Computed values

crystal & system & method & remark & log10 of the relative uptake rate on Ru(0001) versus SiOCH at 150 °C \\
\hline
uncovered Ru(0001) compared with a SiOCH surrogate, methylated amorphous SiO$_{2}$ carrying 2.8 Si-bound CH$_{3}$ and 1.4 OH per nm² & initial uptake of tricarbonyl(trimethylenemethane)ruthenium after the inhibitor trimethylamine (100 Pa; a full layer wherever it stays), under 10 Pa of precursor & transition-state theory on rev-vdW-DF2//r2SCAN+rVV10 (no better than guessing on published processes) & this method missed its lab check on sticking probabilities; first steps on ideal surfaces, not a film's selectivity; one patch of a glass that a learned potential made; the slab may have a lower form; this approach missed its lab check on selectivity; uptake on Ru(0001) is rough; uptake on SiOCH may be too low & -3.1 \\